1. CaScSe₂ (space group R-3m): PBEsol elastic constant C13 48.49 GPa, elastic constant C33 113.6 GPa, elastic constant C44 59.98 GPa, Drude plasma energy (mean over directions) 4.135 eV, Drude plasma energy (in the basal plane) 4.456 eV, Drude plasma energy (along c) 3.402 eV
2. PRbSn (space group R3m): PBEsol elastic constant C13 13.30 GPa, elastic constant C33 58.65 GPa, elastic constant C44 17.02 GPa, Poisson's ratio (Hill average) 0.238, longitudinal speed of sound in a polycrystal 3.676 km/s, transverse speed of sound in a polycrystal 2.155 km/s
3. MgZr2Al (space group I4/mmm): PBEsol elastic constant C13 72.99 GPa, elastic constant C33 115.7 GPa, elastic constant C44 79.10 GPa, Drude plasma energy (mean over directions) 4.381 eV, Drude plasma energy (in the basal plane) 4.902 eV, Drude plasma energy (along c) 3.085 eV
4. BiCuSr (space group P-6m2): PBEsol elastic constant C13 17.09 GPa, elastic constant C33 71.66 GPa, elastic constant C44 21.30 GPa, Poisson's ratio (Hill average) 0.261, longitudinal speed of sound in a polycrystal 3.367 km/s, transverse speed of sound in a polycrystal 1.915 km/s